| Compound | Symmetry | Functional | Formation energy [eV/atom] |
|---|---|---|---|
| AuAg2Sb | P-6m2 | PBEsol | 0.12 |
| ordered In0.8Al0.2As | R3m | PBEsol | -0.23 |